First-principles data

monoclinic ZrO2 (P21/c), Hf on Zr's site next to La on Zr's site, charge 0, spin 1/2, about C1 symmetry, nucleus: Zr with 7 O at 2.03 to 2.33 Å, 3.9 Å from the atom with the most spin
functional: HSE
remark: a lower, rearranged state exists
quadrupole coupling eQVzz/h of ⁹¹Zr: 23.0 MHz
field-gradient asymmetry η: 0.87
net spin on the atom (in its Voronoi cell): 0.004 electrons
net s spin on the atom (in its PAW sphere): 0.001 electrons
net p spin on the atom (in its PAW sphere): 0.002 electrons
net d spin on the atom (in its PAW sphere): 0.001 electrons